C5H5N3O [P-1, no. 2], P = 4 GPa; HSE06+D3(BJ); lowest optical phonon frequency at Γ (imaginary shown as negative) 66.66 cm⁻¹
intermetallic Ir7In [Fm-3m, no. 225]; PET-OMAD-S (machine-learned potential); lowest optical phonon frequency at Γ (imaginary shown as negative) 89.43 cm⁻¹
intermetallic Ca2PtCuAl4 [Amm2, no. 38]; PBEsol; lowest optical phonon frequency at Γ (imaginary shown as negative) 106.5 cm⁻¹
titanium molybdenum phosphide (TiMoP2) [P6_3/mmc, no. 194]; PBEsol; lowest optical phonon frequency at Γ (imaginary shown as negative) 124.4 cm⁻¹